Calculated properties

1. wurtzite AlN (P63mc), point defect H_N, q = +2: PBEsol (partly with r2SCAN force constants) + T-matrix (remark: not checked against measurements; the defect's scattering is probably a little low; a charged defect's resonance can depend on the cell's size) lowest resonant phonon-scattering frequency (sharp or broad, from the scattering phase shifts) 4.0 THz
2. zinc-blende BP (F-43m), interstitial As, charge +1: PBEsol (partly with r2SCAN force constants) + T-matrix (remark: not checked against measurements; from a small supercell, whose images affect the defect strongly) lowest resonant phonon-scattering frequency (sharp or broad, from the scattering phase shifts) 3.2 THz
3. beta-Ga2O3 (C2/m), point defect W_Ga, on the octahedral Ga site, q = +2, 1 unpaired e⁻: PBEsol (partly with r2SCAN force constants) + T-matrix (remark: not checked against measurements; the defect's scattering is probably a little low; a charged defect's resonance can depend on the cell's size; leaves out scattering by the defect's spin or reorientation) lowest resonant phonon-scattering frequency (sharp or broad, from the scattering phase shifts) 2.4 THz
4. ZnInGaO4 (R3m), B on Zn's site, ordered model, charge +1: HSE06 (partly with r2SCAN force constants) + T-matrix (remark: not checked against measurements; the defect's scattering is probably a little low; a charged defect's resonance can depend on the cell's size; the real, disordered material conducts heat much less well) lowest resonant phonon-scattering frequency (sharp or broad, from the scattering phase shifts) 2.2 THz
5. sapphire (Al2O3), point defect Mo_Al, neutral charge state, spin magnetic moment 3 μ_B: r2SCAN + T-matrix (remark: not checked against measurements; leaves out scattering by the defect's spin or reorientation) lowest resonant phonon-scattering frequency (sharp or broad, from the scattering phase shifts) 5.7 THz
6. cubic diamond (C), point defect Ca_C, charge state q = 0: HSE06 (partly with r2SCAN force constants) + T-matrix (remark: not checked against measurements; rough, as its electronic state depends on the k-points) lowest resonant phonon-scattering frequency (sharp or broad, from the scattering phase shifts) 6.6 THz
7. 3C-SiC (F-43m), point defect Gd_Si, q = -1: PBEsol (partly with r2SCAN force constants) + T-matrix (remark: not checked against measurements; the defect's scattering is probably a little low; a charged defect's resonance can depend on the cell's size; from a small supercell, whose images affect the defect strongly) lowest resonant phonon-scattering frequency (sharp or broad, from the scattering phase shifts) 3.2 THz
8. zinc-blende GeSi (F-43m), Er on Ge's site, ordered model, charge +1, Er relaxed off the site: r2SCAN + T-matrix (remark: not checked against measurements; the real, disordered material conducts heat much less well; sensitive to a small gap between the defect's levels) lowest resonant phonon-scattering frequency (sharp or broad, from the scattering phase shifts) 1.3 THz
9. zinc-blende InP (F-43m), Sr on In's site, charge -1: r2SCAN + T-matrix (remark: not checked against measurements; the defect's scattering is probably a little low; a charged defect's resonance can depend on the cell's size) lowest resonant phonon-scattering frequency (sharp or broad, from the scattering phase shifts) 1.3 THz
10. rutile SnO2 (P42/mnm), F on O's site, charge +1: PBEsol (partly with r2SCAN force constants) + T-matrix (remark: not checked against measurements; the defect's scattering is probably a little low; a charged defect's resonance can depend on the cell's size) lowest resonant phonon-scattering frequency (sharp or broad, from the scattering phase shifts) 6.0 THz
11. cubic BAs (F-43m), interstitial N, charge +1: r2SCAN + T-matrix (remark: not checked against measurements; rough, as an atom is too loosely held to be harmonic) lowest resonant phonon-scattering frequency (sharp or broad, from the scattering phase shifts) 2.9 THz
12. BN (F-43m), As on B's site, neutral: PBEsol (partly with r2SCAN force constants) + T-matrix (remark: not checked against measurements; from a small supercell, whose images affect the defect strongly) lowest resonant phonon-scattering frequency (sharp or broad, from the scattering phase shifts) 6.8 THz
13. MgO (Fm-3m), Er on Mg's site, charge +1: r2SCAN + T-matrix (remark: not checked against measurements; the defect's scattering is probably a little low; a charged defect's resonance can depend on the cell's size) lowest resonant phonon-scattering frequency (sharp or broad, from the scattering phase shifts) 4.0 THz
14. monoclinic HfO2, point defect Na_Hf, q = -3: HSE06 (partly with r2SCAN force constants) + T-matrix (remark: not checked against measurements; the defect's scattering is probably a little low; a charged defect's resonance can depend on the cell's size; the host's anharmonic force constants fit less well than usual) lowest resonant phonon-scattering frequency (sharp or broad, from the scattering phase shifts) 4.3 THz
15. diamond-cubic Ge, point defect Si_i, q = +2: HSE06 (partly with r2SCAN force constants) + T-matrix (remark: not checked against measurements; from a small supercell, whose images affect the defect strongly) lowest resonant phonon-scattering frequency (sharp or broad, from the scattering phase shifts) 3.8 THz
16. zinc-blende InAs (F-43m), O on As's site, charge +1: HSE06 (partly with r2SCAN force constants) + T-matrix (remark: not checked against measurements; the defect's scattering is probably a little low; a charged defect's resonance can depend on the cell's size) lowest resonant phonon-scattering frequency (sharp or broad, from the scattering phase shifts) 1.1 THz
17. wurtzite GaN (P63mc), point defect Li_Ga, q = -2: HSE06 (partly with r2SCAN force constants) + T-matrix (remark: not checked against measurements; the defect's scattering is probably a little low; a charged defect's resonance can depend on the cell's size) lowest resonant phonon-scattering frequency (sharp or broad, from the scattering phase shifts) 7.8 THz
18. wurtzite ZnO, point defect Sr_Zn, charge state q = 0: HSE06 (partly with r2SCAN force constants) + T-matrix (remark: not checked against measurements) lowest resonant phonon-scattering frequency (sharp or broad, from the scattering phase shifts) 2.0 THz